r2SCAN meta-GGA gives Th3Co3Sb4 (space group I-43d) a magnetization M of 0.30 μ_B/atom.

r2SCAN+rVV10 predicts that Ba2CaB2N4 (space group P21/c) has a crystal density of 4.31 g/cm3, a formation energy with respect to competing phases of 0 meV atom⁻¹ and a cohesive energy of 5.59 eV/atom.

vdW-DF3-opt2 predicts that FGaH2O2 (space group P21/c) has an E_form of -1.70 eV/atom.

r2SCAN meta-GGA gives the (210) facet of iron cobalt silicide FeCoSi2 (space group P21) a surface energy σ of 2.22 J/m^2.